Relaxed structures from a DFT study of Re on W's site in WSe2 (P63/mmc); 2H polytype, at the measured lattice

They can include metastable forms, forms that only their symmetry keeps from distorting, and reference structures, such as a clean host or a free molecule. Many lattices were held, and may come from another functional. Learned potentials proposed many of the starting structures, and made any amorphous part.

A supercell with the defect (1 Re, 80 Se and 39 W atoms, charge -1), relaxed in r2SCAN:
120
Lattice="6.564 -11.3692 0 3.282 0 12.96 -11.487 -8.5269 0" pbc="T T T"
Se -3.285 -18.951 1.564
Se -4.924 -16.106 1.569
Se -1.642 -16.109 1.568
Se -6.562 -13.265 1.569
Se -3.283 -13.265 1.569
Se -0.001 -13.266 1.571
Se 3.276 -13.266 1.571
Se -8.208 -10.421 1.567
Se -4.923 -10.424 1.571
Se -1.642 -10.422 1.572
Se 1.637 -10.421 1.572
Se 4.919 -10.418 1.57
Se -6.565 -7.58 1.567
Se -3.283 -7.581 1.571
Se -0.002 -7.578 1.571
Se 3.282 -7.576 1.571
Se -4.923 -4.74 1.572
Se -1.641 -4.736 1.566
Se 1.64 -4.735 1.569
Se -0.002 -1.893 1.567
W -4.925 -18.001 3.238
W -1.642 -18.004 3.236
W -6.563 -15.157 3.241
W -3.282 -15.16 3.239
W -0.001 -15.161 3.239
W -8.206 -12.315 3.238
W -4.922 -12.318 3.24
W -1.642 -12.318 3.24
W 1.638 -12.316 3.242
W 4.92 -12.316 3.235
W -9.848 -9.474 3.239
W -6.567 -9.475 3.237
W -3.283 -9.475 3.241
W -0.002 -9.473 3.242
W 3.279 -9.472 3.24
W -4.925 -6.634 3.24
W -1.641 -6.63 3.239
W 1.641 -6.629 3.24
W -3.282 -3.791 3.242
W -0.002 -3.789 3.238
Se -3.284 -18.948 4.906
Se -4.922 -16.108 4.909
Se -1.641 -16.11 4.907
Se -6.566 -13.262 4.91
Se -3.28 -13.266 4.911
Se -0.002 -13.266 4.91
Se 3.281 -13.263 4.909
Se -8.208 -10.421 4.909
Se -4.926 -10.421 4.909
Se -1.643 -10.423 4.91
Se 1.639 -10.42 4.911
Se 4.921 -10.422 4.909
Se -6.567 -7.583 4.91
Se -3.283 -7.578 4.909
Se 0 -7.575 4.91
Se 3.281 -7.578 4.91
Se -4.925 -4.74 4.91
Se -1.64 -4.736 4.909
Se 1.641 -4.733 4.912
Se -0.005 -1.895 4.907
Se 1.56 -0.902 7.95
Se -3.262 -15.18 8.044
Se 3.283 -15.166 8.047
Se -4.864 -12.349 8.043
Se 1.644 -12.314 8.048
Se -3.259 -9.469 8.02
Se -4.929 -6.664 8.049
Se 1.659 -6.596 8.048
Se 4.922 -6.634 8.016
Se -1.642 -18.035 8.055
Se 0.007 -15.179 8.057
Se -1.613 -12.321 8.051
Se 4.904 -12.308 8.058
Se -6.593 -9.561 8.121
Se 0.009 -9.463 8.053
Se 3.276 -9.455 8.052
Se 6.554 -9.457 8.062
Se -1.631 -6.624 8.06
Se 0.015 -3.768 8.057
Se 3.339 -3.715 8.119
W -1.639 -16.133 9.72
W 1.651 -16.131 9.719
W -3.245 -13.289 9.721
W 0.019 -13.273 9.719
W 3.269 -13.272 9.72
W -4.811 -10.481 9.72
W 8.179 -10.475 9.72
W -1.64 -10.409 9.719
W 1.646 -10.416 9.72
W 4.905 -10.407 9.72
W -6.563 -7.611 9.72
W -3.278 -7.597 9.719
W 0.023 -7.563 9.719
W 3.292 -7.554 9.72
W 6.551 -7.551 9.72
W 5.027 -4.794 9.72
W -1.636 -4.719 9.719
W 1.661 -4.712 9.72
W 0.023 -1.841 9.721
Re 3.044 -1.756 9.719
Se -6.592 -9.561 11.317
Se 3.34 -3.715 11.32
Se -1.641 -18.035 11.384
Se -3.262 -15.181 11.396
Se 0.008 -15.178 11.382
Se 3.283 -15.166 11.391
Se -4.864 -12.348 11.397
Se -1.612 -12.321 11.389
Se 1.643 -12.314 11.391
Se 4.904 -12.307 11.384
Se -3.259 -9.469 11.418
Se 0.009 -9.462 11.385
Se 3.275 -9.455 11.39
Se 6.555 -9.457 11.378
Se -4.928 -6.664 11.389
Se -1.631 -6.623 11.378
Se 1.658 -6.596 11.392
Se 4.923 -6.635 11.425
Se 0.015 -3.767 11.384
Se 8.124 -12.271 11.49
